Simulation summary

At the DFT (r2SCAN) level, ordered Cd0.125Hg0.375Mg0.5S0.25Se0.75 in Cm (uniaxial strain ε = -1% along [010]) shows an average electron effective mass of 0.11 m₀.